First-principles data

LiBaNpSe3 (Cmcm) was studied in r²SCAN+rVV10 shifted to the HSE06 gap, where its refractive index at long wavelengths equals 2.44, its electronic permittivity equals 5.97, its refractive index at 589 nm equals 2.67, its birefringence at long wavelengths equals 0.135, its birefringence at 589 nm equals 0.227 and its onset of direct absorption at 1 per μm equals 1.73 eV.
Within r²SCAN+rVV10 shifted to the HSE06 gap, Rb5PuO4 (#2) is found to have a theoretical onset above band gap of 0.30 eV, an onset of direct absorption at 10 per μm of 0.87 eV, a direct absorption at 589 nm of 5.7 per μm and an efficiency of an ideal solar cell 0.5 μm thick by direct absorption of 1.9 %.
Within r²SCAN+U, Mn2ScO5 (#55) is found to have a mean electron mass of 3.00 m_e.
Within r2SCAN, BaAu5 (P6/mmm) is found to have a reflectance (450 nm) of 44 %, a reflectance (550 nm) of 55 %, a reflectance (633 nm) of 61 % and a reflectance (650 nm) of 61 %.
Within r²SCAN+rVV10, Sr3Pd2Sb4 (#12) is found to have a width of hyperbolic range of 0.00 eV and a mean interband ε2 from 800 to 2500 nm of 19.
Ag2Bi2O2SeS (#99) was studied in r2SCAN, where its theoretical band gap equals 0.79 eV.
Within r²SCAN+rVV10, Rb2UPu2S6 (C2/m) is found to have a distance to the next valence band of its spin of 0.00 eV.
Within r2SCAN, La8Zn2Sn (#12) is found to have a unscreened plasma energy of free electrons of 2.44 eV, a least unscreened plasma energy over polarisations of 2.04 eV, a lowest plasmon of 10.78 eV, a plasmonic quality −ε1/ε2 at 633 nm of 0.48, a sunlight absorbed by an opaque piece of 34 % and a daylight through a 10 nm film of 22 %.